Calculated properties

compound, symmetry, functional, net spin moment [μ_B/atom]
CuCrZr2Se4, "P-3m1, No. 164", r2SCAN+rVV10, 0.0